{"compound": "monoclinic SnTi2Pb3O9", "space_group": "No. 6", "system": "ε_biax = -2% in the (001) plane", "method": "PBE+U", "harmonic mean of the directional hole effective masses [m_e]": 0.536}
{"compound": "trigonal Ga4In2P3As3", "space_group": "No. 156", "method": "LAK", "harmonic mean of the directional hole effective masses [m_e]": 0.226}
{"compound": "monoclinic ZnMg5S6", "space_group": "No. 12", "system": "uniaxial strain ∥ [100]: -2%", "method": "WC", "remark": "doubtful", "harmonic mean of the directional hole effective masses [m_e]": 0.500}
{"compound": "Sc3AlO6", "space_group": "Cm", "method": "GGA-PBE", "remark": "doubtful", "harmonic mean of the directional hole effective masses [m_e]": 2.829}
{"compound": "ordered WS0.5Se1.5", "system": "freestanding sheet, in-plane uniaxial ε = +2%, ⊥ shortest lattice translation", "method": "SCAN", "harmonic mean of the directional hole effective masses [m_e]": 0.382, "strain energy Es [meV atom⁻¹]": 4.671, "uniaxial stress as force per unit width (positive for tension) [N/m]": 2.486}
{"compound": "InAlO3", "space_group": "R32", "system": "on the lattice of InGaO3", "method": "GGA-PBE", "remark": "doubtful", "harmonic mean of the directional hole effective masses [m_e]": 2.138}
{"compound": "trigonal ordered Cd0.25Mg0.75S0.75Te0.25", "space_group": "No. 156", "system": "ε_biax = +2% in the (0001) plane", "method": "LDA", "harmonic mean of the directional hole effective masses [m_e]": 0.443}
{"compound": "monoclinic AlGaInP3", "space_group": "No. 8", "system": "uniaxial strain ∥ [010]: -3%", "method": "RPBE", "harmonic mean of the directional hole effective masses [m_e]": 0.264}
{"compound": "InGaAl4N6", "space_group": "Cm", "system": "-1.6% biaxial strain in the (100) plane", "method": "GGA-PBEsol", "remark": "doubtful", "harmonic mean of the directional hole effective masses [m_e]": 0.899}
{"compound": "monoclinic Zn5MgO6", "space_group": "No. 8", "system": "under biaxial strain of +1.6% in the (001) plane, other dimensions fixed", "method": "LDA", "harmonic mean of the directional hole effective masses [m_e]": 0.534, "strain energy Es [meV atom⁻¹]": 5.957, "mean in-plane normal stress in the tension-positive convention [GPa]": 4.974}
{"compound": "rhombohedral ordered Mg0.5Cd0.5SnO3", "space_group": "No. 146", "system": "under biaxial strain of +1.5% in the (10-10) plane, other dimensions fixed", "method": "GGA-PBEsol", "harmonic mean of the directional hole effective masses [m_e]": 2.234, "strain energy Es [meV atom⁻¹]": 4.698, "mean in-plane normal stress in the tension-positive convention [GPa]": 4.408}
{"compound": "akimotoite (MgSiO3)", "space_group": "R-3", "method": "mBJ", "remark": "doubtful", "harmonic mean of the directional hole effective masses [m_e]": 3.089}